DFT results

When CuZn2PS (space group P42/nmc) is calculated with DFT (r2SCAN), the strain ε of the best symmetry-retaining coincidence lattice with Si(001) is 1.9 %, the area of the smallest cell lattice-matched to silicon (001) to within 2% is 59 Å², the in-plane strain for the best simple symmetry-conserving match to the silicon (001) substrate is 1.9 % and the misfit strain for the best simple lattice match to Si(001) is 1.9 %.

When Na₃CuTa₄O₁₂ (space group P4₂/nmc, #137) is calculated with DFT (r2SCAN), the strain ε of the best symmetry-retaining coincidence lattice with Si(001) is 0.2 %, the in-plane strain for the best simple symmetry-conserving match to the silicon (001) substrate is 0.2 % and the misfit strain for the best simple lattice match to Si(001) is 0.2 %.

When LaYScAlO₆ (space group P4₂/n, #86) is calculated with DFT (r2SCAN), the strain ε of the best symmetry-retaining coincidence lattice with Si(001) is 0.9 %, the area of the smallest cell lattice-matched to silicon (001) to within 2% is 59 Å², the in-plane strain for the best simple symmetry-conserving match to the silicon (001) substrate is 0.9 % and the misfit strain for the best simple lattice match to Si(001) is 0.9 %.

We ran DFT (r2SCAN) on BeGa2SiAs4 (space group I-42m) and found that its strain ε of the best symmetry-retaining coincidence lattice with Si(001) is 1.0 %, its area of the smallest cell lattice-matched to silicon (001) to within 2% is 30 Å², its in-plane strain for the best simple symmetry-conserving match to the silicon (001) substrate is 1.0 % and its misfit strain for the best simple lattice match to Si(001) is 1.0 %.

When alpha-zinc phosphide (space group P4₂/nmc, #137) is calculated with DFT (r2SCAN), the strain ε of the best symmetry-retaining coincidence lattice with Si(001) is 4.1 %, the area of the smallest cell lattice-matched to silicon (001) to within 2% is 133 Å², the in-plane strain for the best simple symmetry-conserving match to the silicon (001) substrate is 4.1 % and the misfit strain for the best simple lattice match to Si(001) is 4.1 %.

When ZnSbP (space group P41212) is calculated with DFT (r2SCAN), the strain ε of the best symmetry-retaining coincidence lattice with Si(001) is 0.7 %, the area of the smallest cell lattice-matched to silicon (001) to within 2% is 30 Å², the in-plane strain for the best simple symmetry-conserving match to the silicon (001) substrate is 0.7 % and the misfit strain for the best simple lattice match to Si(001) is 0.7 %.

We ran DFT (r2SCAN) on SrBeSiO₄ (space group P4₁22, #91) and found that its strain ε of the best symmetry-retaining coincidence lattice with Si(001) is 0.8 %, its area of the smallest cell lattice-matched to silicon (001) to within 2% is 15 Å², its in-plane strain for the best simple symmetry-conserving match to the silicon (001) substrate is 0.8 % and its misfit strain for the best simple lattice match to Si(001) is 0.8 %.

When Ca₃ZnZr₂Ti₂O₁₂ (space group P4₂/n, #86) is calculated with DFT (r2SCAN), the strain ε of the best symmetry-retaining coincidence lattice with Si(001) is 0.7 %, the area of the smallest cell lattice-matched to silicon (001) to within 2% is 59 Å², the in-plane strain for the best simple symmetry-conserving match to the silicon (001) substrate is 0.7 % and the misfit strain for the best simple lattice match to Si(001) is 0.7 %.

When Be₃Ga₈GeSi₂B₂As₁₆ (space group P4̄, #81) is calculated with DFT (r2SCAN), the strain ε of the best symmetry-retaining coincidence lattice with Si(001) is 0.0 %, the area of the smallest cell lattice-matched to silicon (001) to within 2% is 30 Å², the in-plane strain for the best simple symmetry-conserving match to the silicon (001) substrate is 0.0 % and the misfit strain for the best simple lattice match to Si(001) is 0.0 %.

We ran DFT (r2SCAN) on chalcopyrite BeGeAs₂ and found that its strain ε of the best symmetry-retaining coincidence lattice with Si(001) is 0.8 %, its area of the smallest cell lattice-matched to silicon (001) to within 2% is 30 Å², its in-plane strain for the best simple symmetry-conserving match to the silicon (001) substrate is 0.8 % and its misfit strain for the best simple lattice match to Si(001) is 0.8 %.